## Ga6SeS5, 2D sheet
MACE-MPA-0 (machine-learned potential) results
remark: doubtful: the cell and its end members may not have kept one structure
mixing enthalpy ΔH_mix with respect to GaSe and GaS in the same 2D structure: 4.010 meV/atom

## Ga4SeS3, 2D sheet
PBE results
mixing enthalpy ΔH_mix with respect to GaSe and GaS in the same 2D structure: 4.394 meV/atom

## Ga3SeS2, 2D sheet
PBE+D3(BJ) results
remark: doubtful: it includes the strain energy of another functional's geometry
mixing enthalpy ΔH_mix with respect to GaSe and GaS in the same 2D structure: 2.630 meV/atom

## Ga2SeS, 2D sheet
SCAN results
remark: doubtful: it includes the strain energy of another functional's geometry
mixing enthalpy ΔH_mix with respect to GaSe and GaS in the same 2D structure: 2.429 meV/atom